Simulation summary

[r²SCAN+D3(BJ)] NbTi5O12 in C2/m, neutral vacant Ti site (site 3 of 3), supercell size: 36 atoms: density of states within about 0.4 eV of the Fermi level = 0.337 states/eV per atom
[GGA-PBEsol] HfCo2NiSi5 in P3m1, Ge replacing Si (site 5 of 5), 1-in-20 replacement: density of states within about 0.4 eV of the Fermi level = 0.382 states/eV per atom
[TASK] Hf4FeGa in P4/mcc, Al replacing Ga, 1-in-4 replacement: density of states within about 0.4 eV of the Fermi level = 0.832 states/eV per atom
[r2SCAN meta-GGA] La2TiIr4P3 in P-4m2, neutral La on the Ir site (site 3 of 3), supercell size: 30 atoms: density of states within about 0.4 eV of the Fermi level = 0.591 states/eV per atom
[HSE06 hybrid DFT] Sc3RuCo2Ga3 in P31m, neutral Ga-on-Co antisite, 27-atom cell (remark: doubtful: the run may have ended in a false, metastable or unconverged electronic or spin state): density of states within about 0.4 eV of the Fermi level = 0.475 states/eV per atom, spin polarisation near the Fermi level = -10.61 %, net spin moment of the cell = 4.804 μB, largest spin moment on one atom = 1.769 μB
[optPBE-vdW] V2Mo3 in R-3m, neutral vacant Mo site (next to 4 Mo and 4 V), supercell size: 35 atoms: density of states within about 0.4 eV of the Fermi level = 0.798 states/eV per atom
[EV93] PbSi5Ge6 in P3m1, neutral Pb-on-Si antisite (site 4 of 5), 36-atom cell: density of states within about 0.4 eV of the Fermi level = 0.155 states/eV per atom
[r²SCAN+SOC] tricobalt tetraselenide in I4_1/amd, P replacing Se, 1-in-16 replacement: density of states within about 0.4 eV of the Fermi level = 0.714 states/eV per atom
[HSE06 hybrid DFT] Hf3ZrC3N in Cm, S replacing N (next to 3 Hf and 3 Zr), 1-in-6 replacement: density of states within about 0.4 eV of the Fermi level = 0.140 states/eV per atom
[MS0] Ti4VN4 in I4/m: density of states within about 0.4 eV of the Fermi level = 0.402 states/eV per atom
[TASK] fluorite-type PtSn2, Fe replacing Sn, 1-in-16 replacement: density of states within about 0.4 eV of the Fermi level = 0.299 states/eV per atom, spin polarisation near the Fermi level = -11.14 %, net spin moment of the cell = 4.058 μB, largest spin moment on one atom = 3.624 μB
[optB88-vdW] Sc6RuP2 in P31m, neutral H at an interstitial site, supercell size: 27 atoms: density of states within about 0.4 eV of the Fermi level = 0.951 states/eV per atom
[r²SCAN+rVV10] beta-Ti3Au, Ta replacing Ti, 1-in-24 replacement: density of states within about 0.4 eV of the Fermi level = 0.934 states/eV per atom
[HSE06 hybrid DFT] Ti3NbAl2N2 in P3m1, Bi replacing Ti (site 1 of 3), 1-in-12 replacement: density of states within about 0.4 eV of the Fermi level = 0.318 states/eV per atom
[r2SCAN meta-GGA] Sc14HfTi in Amm2, neutral Sc vacancy (site 1 of 7), 32-atom cell: density of states within about 0.4 eV of the Fermi level = 1.532 states/eV per atom
[HSE06 hybrid DFT] CrWN2 in Cm, neutral N self-interstitial, supercell size: 32 atoms: density of states within about 0.4 eV of the Fermi level = 0.163 states/eV per atom, spin polarisation near the Fermi level = -9.25 %, net spin moment of the cell = 0.423 μB, largest spin moment on one atom = 3.041 μB
[HSE06 hybrid DFT] Sr2ZnGa3Al4 in P-4m2, Hg replacing Ga (4-fold site), 1-in-12 replacement: density of states within about 0.4 eV of the Fermi level = 0.211 states/eV per atom
[r2SCAN meta-GGA] TaNbGe in Pnma, In replacing Ge, 1-in-8 replacement: density of states within about 0.4 eV of the Fermi level = 0.355 states/eV per atom
[rev-vdW-DF2] CsCl-type PdAl: density of states within about 0.4 eV of the Fermi level = 0.341 states/eV per atom
[HSEsol] TaSn2S2Se4 in P3m1, N replacing S (next to 3 Ta), 1-in-8 replacement: density of states within about 0.4 eV of the Fermi level = 0.170 states/eV per atom
[r2SCAN meta-GGA] Sc5GeSe5 in P-1, neutral Sc self-interstitial, supercell size: 33 atoms: density of states within about 0.4 eV of the Fermi level = 0.352 states/eV per atom
[GGA-PBEsol] BaCu2Al3 in Cmcm: density of states within about 0.4 eV of the Fermi level = 0.290 states/eV per atom
[TM] Sr2TiPd3As4 in P-4m2, Ba replacing Sr, 10% Ba doping: density of states within about 0.4 eV of the Fermi level = 0.468 states/eV per atom
[GGA-PBEsol] Sr2Au4ZnGe3 in P-4m2, neutral Ge interstitial, 30-atom cell: density of states within about 0.4 eV of the Fermi level = 0.360 states/eV per atom
[vdW-DF-C09] Sr2Ga2Al in C2/m: density of states within about 0.4 eV of the Fermi level = 0.515 states/eV per atom
[r2SCAN meta-GGA] In4Fe3RuGa4 in Imm2: density of states within about 0.4 eV of the Fermi level = 0.489 states/eV per atom, spin polarisation near the Fermi level = -33.95 %, largest spin moment on one atom = 2.193 μB
[rVV10] ZrTi2SnSe8 in C2/m, neutral Sn on the Ti site, supercell size: 36 atoms: density of states within about 0.4 eV of the Fermi level = 0.349 states/eV per atom
[r²SCAN+SOC] TaRh2Zn in I4/mmm, Ga substituting for Zn, 1 in 8: density of states within about 0.4 eV of the Fermi level = 0.322 states/eV per atom
[r2SCAN meta-GGA] Ta2WN3 in P-6m2, neutral vacant W site, supercell size: 24 atoms: density of states within about 0.4 eV of the Fermi level = 0.253 states/eV per atom
[GGA-PBEsol] Y3Ag2Al in P4/mmm, Zn substituting for Ag, 1 in 8: density of states within about 0.4 eV of the Fermi level = 0.769 states/eV per atom
[mBEEF] Mn2Se3 in R-3: density of states within about 0.4 eV of the Fermi level = 0.460 states/eV per atom, spin polarisation near the Fermi level = 31.55 %, largest spin moment on one atom = 3.752 μB
[HSE06 hybrid DFT] Ca5SbP2 in Fmmm, Se replacing P, 1-in-8 replacement: density of states within about 0.4 eV of the Fermi level = 0.248 states/eV per atom